Crystal & System & Method & Longest Si–neighbour distance in the first coordination sphere [Å] & Dilatation ΔV/V [%] \\
\hline
C54-TiSi2 & at 4.5 gigapascals & DFT (r2SCAN) & 2.762 & -2.843 \\